Calculated properties

compound & symmetry & system & theory & remark & result \\
\hline
Y4Rh2Co2BC & I4/mmm & -0.5% uniaxial strain along [001] & DFT (r2SCAN) & - & DOS within ~0.2 eV of E$_{F}$ 0.353 states/eV per atom; spin polarization ratio near the Fermi energy -14.71 %; maximum local spin moment 0.997 μB \\
NbPd3Au5 & Imm2 & - & MS0 & doubtful: the average over energy may be far from the value at the Fermi level itself, and can even change the other way & DOS within ~0.2 eV of E$_{F}$ 0.732 states/eV per atom \\
Al$_{5}$Ni$_{4}$ & I4/mmm, No. 139 & - & OFR2 & - & DOS within ~0.2 eV of E$_{F}$ 0.390 states/eV per atom \\
CuNi & Pm-3m, No. 221 & - & optB86b-vdW & - & DOS within ~0.2 eV of E$_{F}$ 1.604 states/eV per atom; mean Fermi speed 1.855 10⁵ m/s; spin polarization ratio near the Fermi energy -48.84 %; maximum local spin moment 0.203 μB \\
AlNiRu & P3m1, No. 156 & on the lattice of CoNiAl & DFT (r2SCAN) & - & DOS within ~0.2 eV of E$_{F}$ 0.969 states/eV per atom \\
VPt3 & Pmmn & - & hybrid DFT (HSE06) & - & DOS within ~0.2 eV of E$_{F}$ 0.502 states/eV per atom; G$_{H}$ 75.54 GPa; VRH Young's modulus 207.8 GPa; relative energy E$_{rel}$ (reference: Pm-3m structure) 173.3 meV/atom; isotropic Poisson ratio (VRH) 0.376; longitudinal sound velocity v$_{l}$ (polycrystalline) 4.555 km s⁻¹ \\
AlCMoTi & P-3m1, No. 164 & - & rSCAN & - & DOS within ~0.2 eV of E$_{F}$ 0.290 states/eV per atom \\
vanadium-gallium (V$_{3}$Ga) & P6$_{3}$/mmc, No. 194 & - & r²SCAN+rVV10 & doubtful: the average over energy may be far from the value at the Fermi level itself, and can even change the other way & DOS within ~0.2 eV of E$_{F}$ 1.398 states/eV per atom \\
AgSb$_{2}$Te$_{4}$ & R-3m, No. 166 & - & rev-vdW-DF2 & doubtful & DOS within ~0.2 eV of E$_{F}$ 0.537 states/eV per atom \\
Zr2V2CN3 & Cmmm & - & vdW-DF3-opt1 & - & DOS within ~0.2 eV of E$_{F}$ 0.522 states/eV per atom \\
CoLaNi$_{4}$ & Cmmm, No. 65 & - & DFT (PBEsol) & - & DOS within ~0.2 eV of E$_{F}$ 1.186 states/eV per atom; spin polarization ratio near the Fermi energy -60.03 %; maximum local spin moment 1.333 μB \\
Fe$_{2}$Mn$_{2}$Pd$_{3}$ & Imm2, No. 44 & +4.5% shear strain between [100] and [010] & DFT (PBEsol) & doubtful & DOS within ~0.2 eV of E$_{F}$ 0.954 states/eV per atom; spin polarization ratio near the Fermi energy 7.74 %; maximum local spin moment 2.507 μB; E$_{strain}$ 9.092 meV/atom; τ$_{shear}$ 5.118 GPa \\
LiPtRhSc & F-43m, No. 216 & on the lattice of MgScRhPt & WC & - & DOS within ~0.2 eV of E$_{F}$ 0.335 states/eV per atom; mean Fermi speed 7.644 10⁵ m/s \\
URuIn$_5$ & P4/mmm & - & optB86b-vdW & not the ground state & DOS within ~0.2 eV of E$_{F}$ 1.043 states/eV per atom; spin polarization ratio near the Fermi energy 44.69 %; maximum local spin moment 2.124 μB \\
NbNi & Pmma, No. 51 & - & DFT (PBEsol) & - & DOS within ~0.2 eV of E$_{F}$ 1.093 states/eV per atom; mean Fermi speed 2.992 10⁵ m/s \\
ZrMnGaC & P-6m2 & - & WC & - & DOS within ~0.2 eV of E$_{F}$ 0.615 states/eV per atom; spin polarization ratio near the Fermi energy -22.68 %; maximum local spin moment 1.328 μB; MAE (positive for easy axis) -0.065 meV/atom; magneto-crystalline anisotropy energy (MAE) per volume (positive values favour an easy axis) -0.766 MJ/m³; orbital contribution to the magnetic moment of the most magnetic element 0.010 μB \\
KMnOSe & P4/nmm, No. 129 & - & PBEsol+U+SOC & not the ground state & DOS within ~0.2 eV of E$_{F}$ 0.514 states/eV per atom; maximum local spin moment 4.338 μB; largest orbital moment magnitude on any atom 0.047 μB \\
Hf3Pd2Al3 & P-62m & on the lattice of Hf3Pd2In3 & HSE03 & - & DOS within ~0.2 eV of E$_{F}$ 0.487 states/eV per atom \\
CoNi$_{2}$Si$_{4}$V$_{2}$ & P3m1, No. 156 & - & SCAN+rVV10 & - & DOS within ~0.2 eV of E$_{F}$ 0.411 states/eV per atom; spin polarization ratio near the Fermi energy 54.78 %; maximum local spin moment 0.735 μB \\
GeHf$_{3}$O & Cmcm, No. 63 & - & DFT (PBEsol) & - & DOS within ~0.2 eV of E$_{F}$ 0.313 states/eV per atom \\
Al$_{4}$Pd$_{5}$Sc & P4/mmm, No. 123 & - & DFT (LDA) & - & DOS within ~0.2 eV of E$_{F}$ 0.446 states/eV per atom \\
OY$_{3}$ & R-3c, No. 167 & - & sX-LDA & - & DOS within ~0.2 eV of E$_{F}$ 0.941 states/eV per atom \\
NiSbSe4 & C2/m & at 0.5 GPa & rVV10 & - & DOS within ~0.2 eV of E$_{F}$ 0.604 states/eV per atom \\
Fe$_{7}$Mo & P-6m2, No. 187 & - & vdW-DF-C09 & - & DOS within ~0.2 eV of E$_{F}$ 1.156 states/eV per atom; maximum local spin moment 0.031 μB \\
Ge$_{2}$SSnTe$_{2}$ & P-3m1, No. 164 & at 3 GPa & DFT (LDA) & - & DOS within ~0.2 eV of E$_{F}$ 0.032 states/eV per atom \\
NbTiZn$_{4}$ & F-43m, No. 216 & - & vdW-DF & - & DOS within ~0.2 eV of E$_{F}$ 1.153 states/eV per atom \\
iron tetraboride (FeB$_{4}$) & Pnnm, No. 58 & +1.5% biaxial strain in the (001) plane & M11-L & - & DOS within ~0.2 eV of E$_{F}$ 0.340 states/eV per atom \\
Li2PdIn & F-43m & - & WC & - & DOS within ~0.2 eV of E$_{F}$ 0.371 states/eV per atom; mean Fermi speed 8.843 10⁵ m/s \\
Mg2In3 & R-3m & -1.5% biaxial strain in the (11-20) plane & DFT (r2SCAN) & - & DOS within ~0.2 eV of E$_{F}$ 0.330 states/eV per atom; average in-plane stress (tensile positive) -1.164 GPa \\
Au5Sn & R32 & -4.5% biaxial strain in the (11-20) plane, other dimensions held & OFR2 & - & DOS within ~0.2 eV of E$_{F}$ 0.268 states/eV per atom \\
BaEr$_{2}$O$_{5}$Pd & Immm, No. 71 & - & BEEF-vdW & doubtful: the cell isn't fully relaxed & DOS within ~0.2 eV of E$_{F}$ 0.920 states/eV per atom; spin polarization ratio near the Fermi energy -88.28 %; maximum local spin moment 2.690 μB \\
HfIrAg & Cmcm & - & DFT (r2SCAN) & - & DOS within ~0.2 eV of E$_{F}$ 0.389 states/eV per atom; G$_{H}$ 55.05 GPa; VRH Young's modulus 149.7 GPa; isotropic Poisson ratio (VRH) 0.360; longitudinal sound velocity v$_{l}$ (polycrystalline) 4.086 km s⁻¹; speed of sound (shear waves, polycrystal) 1.913 km s⁻¹ \\